1. HfSiC2 (R3m), under uniaxial strain of +1.5% in the [1-100] direction: DFT (r2SCAN) hole mass (harmonic mean over directions) 1.034 m_e
2. MgLi (P-6m2), +1.5% isotropic strain within the (10-10) plane: DFT (PBE) lowest optical phonon at the zone centre (negative if imaginary) 122.2 cm⁻¹
3. ordered SrZr0.5Hf0.5O3 (Pmm2), cell parameters taken from Sr2ZrTiO6: DFT (PBEsol) mean distance to the nearest neighbour 2.117 Å, mean distance from the Hf site to its 5 nearest neighbours 1.999 Å
4. Si2GeO6 (C222), -2.4% (001) biaxial strain, out-of-plane dimension fixed: PBE0@PBE calculated band gap 7.51 eV
5. CsOs2O6 (Fd-3m): DFT (PBEsol) volume 14.6 Å³ per atom
6. AlScLa2O6 (Pm): PET-OMat-S (machine-learned potential) volume 15.5 Å³ per atom
7. Na3As-type trilithium phosphide, +0.5% isotropic strain within the (11-20) plane: MACE-MPA-0+D3(BJ) (machine-learned potential) lowest optical phonon at the zone centre (negative if imaginary) 131.1 cm⁻¹
8. NbTaTiC3 (I4mm): SevenNet-l3i5 (machine-learned potential) shear modulus (Hill average) 172.3 GPa, Young's modulus (Hill average) 431.1 GPa, elastic constant C11 508.5 GPa, elastic constant C12 229.7 GPa, elastic constant C13 130.4 GPa, elastic constant C33 595.6 GPa
9. ordered Ta0.5Nb0.5C (Pmm2), cell parameters taken from TaNbN2: DFT (PBEsol) mean distance to the nearest neighbour 2.213 Å, mean distance from the C site to its 6 nearest neighbours 2.215 Å
10. Zr3NbN4 (Cmmm): DFT (PBEsol) volume 11.4 Å³ per atom
11. Ni2CoSi6 (Immm), -1.5% (001) biaxial strain, out-of-plane dimension fixed: MACE-MPA-0 (machine-learned potential) energy relative to the unstrained cell 8.400 meV/atom, mean in-plane stress, positive in tension -7.152 GPa
12. ordered SnS0.5Se0.5 (R-3m): DFT (PBEsol) volume 25.0 Å³ per atom